| Compound | System | Method | Remark | Result |
|---|---|---|---|---|
| atomic H on B-precovered Mo(110) (23.2 B/nm²) | simulation cell of 1.12 nm² in the surface plane | r2SCAN+rVV10//rev-vdW-DF2 | the same calculation in rev-vdW-DF2 missed its lab check on clean surfaces | reaction energy of formation from gaseous H2 -0.74 eV; change in adsorption energy relative to the clean surface (positive = weaker binding) 0.07 eV |
| gaseous Ni(iPr-amd) | name: (N,N'-diisopropylacetamidinato)nickel | PBE0-D3(BJ)//ωB97X-D3(BJ) | not checked against measurements; lacks the spin-orbit correction; not a one-electron transition, so may not be a spectrum's first strong band | anion vertical detachment energy (after anion rearrangement) 1.44 eV |
| amorphous Al2O3 | one Ar atom, at one cell's lowest site, centred 2.51 Å from the nearest atom of the undisturbed glass, closest contact Ar to O 2.69 Å, at rest | r2SCAN+rVV10 | a learned potential made the glass | harmonic wavenumber ν̃ of the highest-frequency guest mode in a rigid glass matrix 200 cm-1; harmonic wavenumber ν̃ of the 2nd highest guest mode in a rigid glass matrix 160 cm-1; 3rd highest harmonic vibrational wavenumber of the guest in the rigid glass 150 cm-1 |
| Co(0001) slab with an adatom | reaction Co(CH3COO)* → Co(CH3COO)(g) at the added Co atom (originally bonded to 3 Co), lateral cell area of 1.31 nm² | RPBE//r2SCAN+rVV10 | not checked against measurements; its electronic state is in doubt | etch product desorption energy 3.03 eV |
| bond scission in cyclo[C(C(C)(CH3))CHCHC(C)CHCH]* that forms cyclo[C(C(C)(CH3))CHCC(C)CHCH]* and an adatom of H on Ru(10-11) | - | rev-vdW-DF2 | - | r(C···H) of the scissile bond in the transition structure 1.65 Å; ν‡ (magnitude of the imaginary frequency, fixed slab) 884 cm-1; net adsorbate charge at the transition state from Bader analysis -1.47 e; ΔZPE‡ (forward) -0.14 eV |
| the gas-phase oxidative addition Rh(EtCp) + SiH4 → RhH(EtCp)(SiH3) | - | ωB97X-D3(BJ) | - | Hirshfeld partial charge on the Rh atom of the first reactant 0.23 e; r(Si-H) for the reacting bond of reactant 2 1.48 Å; second-reactant Mayer bond order for the Si–H bond that undergoes reaction 0.96; Hirshfeld charge of the silicon atom in the second reactant 0.29 e |
| gas-phase ion-pair formation e⁻ + InF3(PMe3) → InF3⁻ + PMe3⁺ + e⁻ | - | PBE0-D3(BJ)//ωB97X-D3(BJ) | not checked against measurements | Eth (thermochemical, 0 K) 6.79 eV |
| the gas-phase protolysis GeH4 + HCl → GeH3Cl + H2 | - | ωB97X-D3(BJ) | - | interatomic distance R(Ge-Cl) of the newly created bond in the first product 2.15 Å; Mayer bond order of the new Ge-Cl bond in the first product 1.01; partial atomic charge (Hirshfeld) on Ge in product 1 0.33 e; length of the new H-H bond in the second product 0.76 Å; bond order (Mayer) of the H-H bond created in the second product 1.00 |